Computed values

| Compound | Symmetry | Case | Functional | Remark | Result | measured |
|---|---|---|---|---|---|---|
| monoclinic C16H6S6 | C2/c, #15 | - | DD-r²SCANH | - | theoretical direct band gap 2.913 eV | - |
| tetragonal Ni12PdSn3 | P4/mmm, #123 | - | MACE-MPA-0 (machine-learned potential) | - | average volume per atom 12.7 A^3/atom | - |
| B2 ScSb | - | - | DFT-HSE06 | - | average DOS within approximately ±0.2 eV of the Fermi level 0.444 states/eV per atom | - |
| tetragonal Zn2Au2Sr | P4/nmm, #129 | - | DFT-r2SCAN | - | C11 101.3 GPa; C12 48.86 GPa; C13 71.98 GPa; C33 84.05 GPa; C44 20.87 GPa | - |
| CdAl4Sb4Se | R3m | -1.2% uniaxial strain along [11-20] | DFT-r2SCAN | - | average volume per atom 29.2 A^3/atom | - |
| orthorhombic Co2Ge | Pnma, #62 | no spin | DFT (LDA) | doubtful: it includes the strain energy of another functional's geometry | energy relative to the ferromagnetically initialized state 0.64 meV per Co atom | - |
| CoPdNi | Imm2 | - | OFR2 | - | magnetic moment 0.95 μ_B/atom | - |
| rhombohedral CaAlBSnO6 | R3, #146 | - | HSE06+BSE | - | ground-state direct-exciton binding energy 0.824 eV; energy of the first bright exciton 3.911 eV; RI at 589 nm (incl. excitons) 1.850 | - |
| tetragonal Al4Ag2PtRh | P4mm, #99 | - | DFT (LDA) | - | average DOS within approximately ±0.2 eV of the Fermi level 0.346 states/eV per atom | - |
| scheelite GdAsO4 | - | on the lattice of GdTaO4 | DFT-PBEsol | - | magnetic moment 1.17 μ_B/atom | - |
| triclinic C5H7N11O6 | P-1, #2 | at 0.5 GPa | r²SCAN+D3(BJ) | - | min. optical phonon freq. at Γ (imag. as negative) 39.58 cm^-1 | - |
| tetragonal InRh2Cr | I4/mmm, #139 | - | MS0 | - | magnetic moment 0.00 μ_B/atom | - |
| BaTiO3 | Amm2 | +4.5% shear strain between [010] and [100] | DFT-PBEsol | - | electron effective mass m* 0.71 m_e | unstrained BaTiO3 (phase not stated): electron mass 10 m_e (smallest effective mass, slightly oxygen-deficient) |
| orthorhombic NbAlF8 | Amm2, #38 | - | WC | doubtful: it includes the strain energy of another functional's geometry | formation energy from the elements -3.16 eV atom⁻¹ | - |
| cubic Al3Pu | Pm-3m, #221 | - | HSEsol | - | magnetic moment 0.00 μ_B/atom | - |
| rhombohedral PbRhSrBa | R3m, #160 | - | DFT-PBEsol | doubtful | avg. Fermi velocity vF 2.998 10⁵ m/s | - |
| rhombohedral PbNiCl6 | R-3, #148 | - | DFT-HSE06 | - | theoretical direct band gap 1.589 eV | - |
| orthorhombic AgPdCa | Imma, #74 | - | HISS | - | theoretical E_gap 0.00 eV | - |
| Ga6AlAsSb6 | Imm2 | - | DFT-PBEsol | - | average volume per atom 27.7 A^3/atom | - |
| monoclinic Ni3Rh4 | Cm, #8 | - | optPBE-vdW | - | theoretical E_gap 0.00 eV | - |
| La2PAs | Fd-3m | - | DFT-PBEsol | - | formation energy from the elements -1.55 eV atom⁻¹ | - |
| defect chalcopyrite Al2CdTe4 | - | - | PBEsol+D3 | - | electron effective mass m* 0.17 m_e | - |
| MoRe2B4 | Immm | on the lattice of MoMn2B4 | DFT-PBEsol | - | average DOS within approximately ±0.2 eV of the Fermi level 0.434 states/eV per atom | - |
| monoclinic Ba4SiGe3 | Cm, #8 | - | DFT-PBEsol | without LO-TO splitting | highest-frequency Γ mode without LO–TO splitting 268 cm^-1 | - |